Calculated properties

| crystal | space group | theory | remark | result |
|---|---|---|---|---|
| FeMnMo6V2 | R3m | DFT-r2SCAN | - | maximum on-site magnetic moment 2.91 Bohr magnetons; μ0M 0.20 T; absolute DOS spin polarization at EF 3 % |
| GaOs2Ge2 | P-4c2 | DFT-r2SCAN | the magnetic order is undecided | maximum on-site magnetic moment 0.20 Bohr magnetons; μ0M 0.07 T; absolute DOS spin polarization at EF 13 %; min(E_non-FM) − EFM 1 meV per magnetic atom |
| gadolinium tungstate | Ia-3d | DFT-r2SCAN | the magnetic order is undecided | maximum on-site magnetic moment 6.86 Bohr magnetons; μ0M 0.00 T; min(E_non-FM) − EFM 0.0 meV per magnetic atom |
| Sc12Ni3N12H2 | P21/m | DFT-r2SCAN | - | maximum on-site magnetic moment 0.66 Bohr magnetons; μ0M 0.03 T; absolute DOS spin polarization at EF 31 % |
| Mn13Zn10CuTe24 | C222 | r2SCAN+rVV10 | - | maximum on-site magnetic moment 4.34 Bohr magnetons; μ0M 0.12 T; absolute DOS spin polarization at EF 100 %; min(E_non-FM) − EFM -50 meV per magnetic atom |
| AlCoFe4Si4 | R3m | DFT-PBEsol | the magnetic order is undecided | maximum on-site magnetic moment 0.07 Bohr magnetons; μ0M 0.02 T; absolute DOS spin polarization at EF 29 %; min(E_non-FM) − EFM 0.0 meV per magnetic atom |
| PdCa6Si2 | P-62m | r2SCAN+rVV10 | the magnetic order is undecided | maximum on-site magnetic moment 0.05 Bohr magnetons; μ0M 0.01 T; absolute DOS spin polarization at EF 9 % |
| Ir2Sc2Sr3O12 | P42/n | DFT-r2SCAN | - | maximum on-site magnetic moment 1.06 Bohr magnetons; μ0M 0.00 T; min(E_non-FM) − EFM -119 meV per magnetic atom |
| Be2Mn2Al3Rh5Se16 | P2/m | DFT-r2SCAN | - | maximum on-site magnetic moment 4.20 Bohr magnetons; absolute DOS spin polarization at EF 0.00 %; min(E_non-FM) − EFM -16 meV per magnetic atom |
| Ti4CoN3 | P63/mmc | DFT-r2SCAN | the magnetic order is undecided | maximum on-site magnetic moment 1.40 Bohr magnetons; μ0M 0.00 T; absolute DOS spin polarization at EF 0.00 %; min(E_non-FM) − EFM -4 meV per magnetic atom |
| Cr19NdO48 | R3 | r2SCAN+U | 4f moments left out; the magnetic order is undecided | maximum on-site magnetic moment 2.31 Bohr magnetons; μ0M 0.03 T; min(E_non-FM) − EFM -10 meV per magnetic atom |
| Fe3TlTe3 | P21/m | DFT-r2SCAN | - | maximum on-site magnetic moment 3.03 Bohr magnetons; μ0M 0.61 T; absolute DOS spin polarization at EF 21 %; min(E_non-FM) − EFM 28.5 meV per magnetic atom |
| FeMn | P4/mmm | DFT-r2SCAN | - | maximum on-site magnetic moment 3.50 Bohr magnetons; μ0M 1.15 T; absolute DOS spin polarization at EF 29 %; min(E_non-FM) − EFM -117 meV per magnetic atom |
| Mn2BaTe6 | I4/mmm | r2SCAN+rVV10 | - | maximum on-site magnetic moment 4.23 Bohr magnetons; μ0M 0.00 T; absolute DOS spin polarization at EF 0.00 %; min(E_non-FM) − EFM -340 meV per magnetic atom |
| YCrWO6 | P312 | DFT-r2SCAN | the magnetic order is undecided | maximum on-site magnetic moment 2.39 Bohr magnetons; μ0M 0.00 T; min(E_non-FM) − EFM 0.0 meV per magnetic atom |
| CrPdLiO4 | Imma | r2SCAN+U | - | maximum on-site magnetic moment 2.39 Bohr magnetons; μ0M 0.00 T; min(E_non-FM) − EFM -22 meV per magnetic atom |
| Al11Mn13Cu4Te32 | P-4 | DFT-r2SCAN | the magnetic order is undecided | maximum on-site magnetic moment 4.38 Bohr magnetons; μ0M 0.03 T; absolute DOS spin polarization at EF 62 %; min(E_non-FM) − EFM -59 meV per magnetic atom |
| Ni2FeGd | Cm | DFT-r2SCAN | - | maximum on-site magnetic moment 7.26 Bohr magnetons; μ0M 0.83 T; absolute DOS spin polarization at EF 55 %; min(E_non-FM) − EFM -75 meV per magnetic atom |
| GaNb2Ti | Ama2 | DFT-r2SCAN | the magnetic order is undecided | maximum on-site magnetic moment 0.26 Bohr magnetons; μ0M 0.10 T; absolute DOS spin polarization at EF 0.00 %; min(E_non-FM) − EFM 1.3 meV per magnetic atom |
| CuTi3 | P4/mmm | DFT-r2SCAN | - | maximum on-site magnetic moment 1.16 Bohr magnetons; μ0M 0.75 T; absolute DOS spin polarization at EF 18 %; min(E_non-FM) − EFM 34.9 meV per magnetic atom |
| molybdenum monoxide | P42/mmc | r2SCAN+U | - | maximum on-site magnetic moment 2.01 Bohr magnetons; μ0M 0.00 T; min(E_non-FM) − EFM -395 meV per magnetic atom |
| YGdH2O2 | I-42d | DFT-r2SCAN | - | maximum on-site magnetic moment 6.86 Bohr magnetons; μ0M 0.00 T; min(E_non-FM) − EFM -3 meV per magnetic atom |
| FeMn2O3 | P2 | r2SCAN+U | - | maximum on-site magnetic moment 4.24 Bohr magnetons; μ0M 0.00 T; min(E_non-FM) − EFM -56 meV per magnetic atom |
| Mo11Zn5Na6N22 | P3m1 | r2SCAN+rVV10 | the magnetic order is undecided | maximum on-site magnetic moment 0.20 Bohr magnetons; μ0M 0.00 T; absolute DOS spin polarization at EF 0.00 % |